Computed values

α-quartz SiO2 in P3221, Al on Si's site next to interstitial F, charge -1, spin 1/2, about C1 symmetry, nucleus: O with 1 Si at 1.70 Å and 1 Al at 1.83 Å, with the most spin by DD-PBE0 on HSE06 geometries → ¹⁷O Fermi contact term -55.5 MHz, oxygen-17 anisotropic hyperfine constant b, defined by A∥ = a + 2b -126 MHz, CQ(¹⁷O) -12.3 MHz, integrated spin magnetization in the atom's Voronoi volume 0.787 electrons